First-principles data

GGA-PBEsol run on polar orthorhombic (Pca21) ZrO2 with Ga on 3.12% of the cation sites and Nb on 3.12% of the cation sites, stress-free, one quasi-random Zr30GaNbO64 cell, uniform polarization reversal with oxygen crossing the cation planes, through Pbcm (remark: not checked against measurements) finished: ΔEsw (switching barrier) = 129.9 meV per formula unit, end-point energy difference of the switching path (final minus initial) at fixed dopant arrangement = -0.8 meV per formula unit, ½ΔP on switching, c-axis component = 69.0 μC/cm2
HSE06 on r²SCAN+rVV10 geometries run on HfO2:Ca (Pca2₁, 3.12% cation-site substitution, 1.56% of O sites vacant for charge balance), (001) film, biaxial strain ε = 0%, one Hf31CaO63 quasirandom cell, lowest-lying unconstrained +P to −P path found, 32 f.u. (remark: not checked against measurements; the path passes a structure below both polar states) finished: ΔEsw (switching barrier) = 37.0 meV per formula unit
DFT-LDA run on Pca21-phase ZrO2 in which Ge fills adjacent cation planes normal to b in turn, on 6.25% of the cation sites, Zr30Ge2O64 simulation cell under stress-free conditions, homogeneous 180° switching with the roles of the ferroelectric and spacer layers reversed (remark: not checked against measurements) finished: ΔEsw (switching barrier) = 6.2 meV per formula unit, end-point energy difference of the switching path (final minus initial) at fixed dopant arrangement = 0.0 meV per formula unit, ½ΔP on switching, c-axis component = 46.4 μC/cm2
r²SCAN+rVV10 run on polar orthorhombic (Pca21) ZrO2 with Sc on 12.5% of the cation sites and Ta on 12.5% of the cation sites, stress-free, one quasi-random Zr24Sc4Ta4O64 cell, uniform polarization reversal with oxygen crossing the cation planes, through Pbcm (remark: not checked against measurements) finished: ΔEsw (switching barrier) = 127.3 meV per formula unit, end-point energy difference of the switching path (final minus initial) at fixed dopant arrangement = 0.5 meV per formula unit, ½ΔP on switching, c-axis component = 67.4 μC/cm2
HSE06 on r²SCAN+rVV10 geometries run on tin-doped ZrO2 in the polar Pca2_1 phase, Sn on 18.8% of cation sites, 0 GPa, one Zr26Sn6O64 quasirandom supercell, lowest of the unconstrained ferroelectric switching paths found, 32 formula units (remark: not checked against measurements) finished: ΔEsw (switching barrier) = 23.1 meV per formula unit
GGA-PBEsol run on wurtzite Al0.75Sc0.25N:Mg (6.25% of cation sites) with compensating N vacancies (2.08% of N sites), zero stress, single Al33Sc12Mg3N47 SQS, homogeneous polarization switching via the nonpolar h-BN-like phase (remark: not checked against measurements) finished: ΔEsw (switching barrier) = 63.0 meV per formula unit, end-point energy difference of the switching path (final minus initial) at fixed dopant arrangement = 8.0 meV per formula unit
HSE06 on r²SCAN+rVV10 geometries run on ZrO2:(Ga,F) in the polar Pca2₁ phase, 6.25% cation-site Ga and 3.12% anion-site F, σ = 0, Zr30Ga2O62F2 SQS (one configuration), homogeneous P reversal through Pbcm, O anions traversing the metal planes (remark: not checked against measurements) finished: ΔEsw (switching barrier) = 151.4 meV per formula unit
DFT-LDA run on wurtzite GaN containing 8.33 at.% gadolinium relative to total cations, (0001) film, biaxial strain ε = 0%, one Ga44Gd4N48 quasirandom cell, lowest-lying unconstrained +P to −P path found, 48 f.u. (remark: not checked against measurements) finished: ΔEsw (switching barrier) = 100.8 meV per formula unit